Calculated properties

r2SCAN+U gives AgCr(PO4)2 in P-1 a G of 44.7 GPa, an E of 109 GPa, a negative ratio of transverse to axial strain of 0.22, a volumetric mass density of 3.96 g/cc, a K of 56.4 GPa and an elastic anisotropy index Aᵁ of 1.0.

r2SCAN meta-GGA predicts that Al2CuRh4Sc in P4/mmm has a G of 91.1 GPa, an E of 236 GPa, a negative ratio of transverse to axial strain of 0.30, a volumetric mass density of 8.62 g/cc, a K of 195 GPa and an elastic anisotropy index Aᵁ of 0.05.

r2SCAN meta-GGA gives Zn2MgSr2 in C2/c a G of 12.2 GPa, an E of 32.2 GPa, a negative ratio of transverse to axial strain of 0.32, a volumetric mass density of 3.78 g/cc, a K of 29.4 GPa and an elastic anisotropy index Aᵁ of 0.67.

r2SCAN meta-GGA predicts that Mg4La5Ca in P4/mmm has a G of 18.8 GPa, an E of 46.7 GPa, a negative ratio of transverse to axial strain of 0.24, a volumetric mass density of 4.13 g/cc, a K of 29.7 GPa and an elastic anisotropy index Aᵁ of 2.2.

r2SCAN meta-GGA gives HfMgP2 in R-3m a G of 58.6 GPa, an E of 146 GPa, a negative ratio of transverse to axial strain of 0.25, a volumetric mass density of 5.86 g/cc, a K of 95.6 GPa and an elastic anisotropy index Aᵁ of 0.18.

r2SCAN meta-GGA gives Co4NbB2 in Cmmm a G of 147 GPa, an E of 370 GPa, a negative ratio of transverse to axial strain of 0.26, a volumetric mass density of 8.36 g/cc, a K of 256 GPa and an elastic anisotropy index Aᵁ of 0.59.

r2SCAN+rVV10 gives NiNTe in P21/c a G of 10.8 GPa, an E of 26.4 GPa, a negative ratio of transverse to axial strain of 0.23, a volumetric mass density of 5.07 g/cc, a K of 11.9 GPa and an elastic anisotropy index Aᵁ of 5.0.

r2SCAN meta-GGA predicts that Mg3Ag2Au in P-3m1 has a G of 32.2 GPa, an E of 84.8 GPa, a negative ratio of transverse to axial strain of 0.32, a volumetric mass density of 7.56 g/cc, a K of 77.9 GPa and an elastic anisotropy index Aᵁ of 2.7.

r2SCAN meta-GGA gives Zn2Pt2RhMgY3 in Amm2 a G of 34.8 GPa, an E of 93.7 GPa, a negative ratio of transverse to axial strain of 0.35, a volumetric mass density of 8.51 g/cc, a K of 101 GPa and an elastic anisotropy index Aᵁ of 0.46.

r2SCAN meta-GGA predicts that LaYPd5Ga2 in P4/mmm has a G of 34.9 GPa, an E of 95.0 GPa, a negative ratio of transverse to axial strain of 0.36, a volumetric mass density of 8.97 g/cc, a K of 113 GPa and an elastic anisotropy index Aᵁ of 0.30.

r2SCAN meta-GGA gives PbZn5La2 in Cmcm a G of 41.7 GPa, an E of 104 GPa, a negative ratio of transverse to axial strain of 0.25, a volumetric mass density of 7.68 g/cc, a K of 68.3 GPa and an elastic anisotropy index Aᵁ of 0.24.

r2SCAN meta-GGA gives SnAu5Mg4 in P4/mmm a G of 19.3 GPa, an E of 53.9 GPa, a negative ratio of transverse to axial strain of 0.40, a volumetric mass density of 10.9 g/cc, a K of 89.6 GPa and an elastic anisotropy index Aᵁ of 1.6.

r2SCAN+rVV10 gives C38H30S2 in P-1 a G of 5.6 GPa, an E of 14.5 GPa, a negative ratio of transverse to axial strain of 0.30, a volumetric mass density of 1.38 g/cc, a K of 11.2 GPa and an elastic anisotropy index Aᵁ of 2.7.

r2SCAN meta-GGA predicts that NaHf2(AsO4)3 in R-3c has a G of 44.4 GPa, an E of 114 GPa, a negative ratio of transverse to axial strain of 0.28, a volumetric mass density of 4.76 g/cc, a K of 83.0 GPa and an elastic anisotropy index Aᵁ of 0.32.

r2SCAN+U gives NiSb3P6O24 in R3 a G of 48.4 GPa, an E of 119 GPa, a negative ratio of transverse to axial strain of 0.23, a volumetric mass density of 3.76 g/cc, a K of 72.3 GPa and an elastic anisotropy index Aᵁ of 0.32.

r2SCAN+rVV10 gives Ag3BiTe4 in Pmn21 a G of 6.3 GPa, an E of 17.9 GPa, a negative ratio of transverse to axial strain of 0.43, a volumetric mass density of 6.51 g/cc, a K of 40.4 GPa and an elastic anisotropy index Aᵁ of 0.64.